{"formula": "thermal TiI4–SiH3Cl ALD cycle for TiSi2 on the Si/Ti-terminated (131) face of C54-TiSi2 (a < b < c)", "case": "doses: 10 Pa for 2 s then 100 Pa for 10 s, with 5 s purges", "xc": "a mean-field microkinetic model on RPBE//rev-vdW-DF2 (worse than guessing on published processes)", "remark": "this model missed its lab check; some by-products' volatility is assumed; saturation is unsure, as dense layers rebuild the surface; etching; that may be false, as this functional puts deposition too far uphill; etching may be this functional's error", "net Si growth per cycle (400 °C) [atoms/nm²]": -7.0, "net Ti growth per cycle (400 °C) [atoms/nm²]": -3.5}